Calculated properties

formula  space group  case  theory  result
IOF3  P212121  -  HSE06+D3  mean atomic volume 15.8 Å³ per atom
LaSi3Ta  No. 194  -  DFT (r2SCAN)  bulk modulus K 126 GPa
Ag2Cd  No. 15  -  DFT (r2SCAN)  formation energy -0.06 eV per atom
Cs2ZnI4  Pnma  -  DFT (r2SCAN)  bulk modulus K 9 GPa
Hf2Se3  Cc  -  r2SCAN+rVV10  mean atomic volume 22.2 Å³ per atom
CaInPd  No. 62  -  DFT (r2SCAN)  phonon-limited resistivity at 300 K along the most conductive direction (r2SCAN) 13.03 μΩ cm; r2SCAN electrical resistivity anisotropy ratio (max/min) 1.88; r2SCAN electron-phonon resistivity at 77 K in the Ziman approximation 3.69 μΩ cm; temperature coefficient of the phonon-limited resistivity at 300 K in r2SCAN 0.347 % per K; Drude momentum relaxation time at T = 300 K calculated with r²SCAN 13.8 fs; Drude plasma frequency calculated with r2SCAN 4.37 eV
spinel Al2CdO4  -  -  DFT (r2SCAN)  electron-phonon coupling strength calculated with r2SCAN for 0.05 added electrons per atom 0.235; logarithmic average phonon frequency ω_log at a doping of 0.05 electrons per atom in r2SCAN 36.6 meV; r2SCAN superconducting transition temperature from anisotropic theory with 0.05 added electrons per atom 0.0 K; r2SCAN superconducting transition temperature at a doping of 0.05 electrons per atom 0.0 K
SrZrO3  Pnma  temperature: 600  hybrid DFT (HSE06)  lattice part of the thermal conductivity parallel to c at 600 K (Boltzmann transport theory, HSE06 hybrid DFT) 2.22 W m-1 K-1
Fe7Ni5  No. 123  -  Meep, on r2SCAN  extinction ratio of the wire grid at 365 nm 30.3 dB; transmittance of the wire-grid polariser at a wavelength of 365 nm 68 %
CoNi  No. 166  -  DFT (r2SCAN)  mean atomic volume 10.6 Å³ per atom
enargite-type Cu3PSe4  -  -  DFT (r2SCAN)  lattice thermal conductivity along the a axis at 300 K from the Boltzmann transport equation with r2SCAN 2.85 W m-1 K-1; r2SCAN lattice thermal conductivity κL in the b direction at 300 K from the phonon Boltzmann equation 2.70 W m-1 K-1; κL along c at 300 K (r2SCAN-BTE) 3.43 W m-1 K-1; thermal-conductivity-weighted median phonon mean free path at 300 K from r2SCAN BTE calculations 110.8 nm; κL (avg., isotopically pure, 300 K, r2SCAN-BTE) 3.01 W m-1 K-1; four-phonon scattering rate of heat-carrying phonons normalized to their total rate at 300 K (Boltzmann equation, r2SCAN functional) 11.2 %
GeHgLi2O4  No. 121  start: r²SCAN  G0W0@r2SCAN  minimum direct G0W0 band gap (r2SCAN starting point) 3.71 eV; offset of the smallest direct gap above the band gap in G0W0 starting from r2SCAN 0.50 eV